First-principles data

Compound, Symmetry, System, Theory, Remark, Isotropic part of the ²⁹Si hyperfine tensor [MHz], Anisotropic ²⁹Si hyperfine constant b (A∥ = a + 2b) [MHz]
4H-silicon carbide, "P6_3mc, #186", "Si_C–Ti_Si pair, 4H polytype, charge +1, spin 1/2, on the quasi-cubic site of C and the quasi-cubic site of Si, about C3v symmetry, nucleus: Si with 3 Si at 2.19 to 2.20 Å and 1 Ti at 2.49 Å, part of the defect and with the most spin", HSE06, the isotropic part lacks core polarization, -124, -52.2
β-Si3N4, P63/m, "Re on Si's site, charge 0, spin 1/2, about Cs symmetry, nucleus: Si with 4 N at 1.69 to 1.74 Å, 3.03 Å from the atom with the most spin, mean of 2 alike", r2SCAN on HSE06 geometries, the isotropic part lacks core polarization, 4.93, -0.70